Simulation summary

## ScNb2Al (#123), substitutional titanium on the scandium site, site fraction 1/8
r2SCAN results
lattice constant a: 3.998 Å
lattice constant c: 4.562 Å
mean distance from the doped site to its 12 nearest neighbours: 2.926 Å
change in volume per atom: -0.950 %

## ScNi4Ga (#216)
r2SCAN results
lattice constant a: 6.702 Å